Calculated properties

* AlZn4Cu2 (Cmmm): DFT (r2SCAN) density ρ 7.35 g/cc
* Al2Au2Ba (I4/mmm): DFT (r2SCAN) density ρ 8.28 g/cc
* SnSe2 (tin(IV) selenide) (Ibam): r²SCAN+rVV10 (remark: elastically unstable) density ρ 4.70 g/cc [expt.: SnSe2 (trigonal, P-3m1): density 6.01 g/cm³]
* Cu4Ca2GeP3 (P-4m2): DFT (r2SCAN) density ρ 5.19 g/cc
* Al5Zn2Ta (C2/m): DFT (r2SCAN) (remark: elastically unstable) density ρ 5.87 g/cc
* CuSrGe2 (Cmcm): DFT (r2SCAN) density ρ 5.96 g/cc, bulk modulus B 65.6 GPa
* Zr4Cu3Au (Pmm2): DFT (r2SCAN) (remark: elastically unstable) density ρ 8.59 g/cc
* PuI4O12 (P4_2/n): r²SCAN+rVV10 density ρ 6.24 g/cc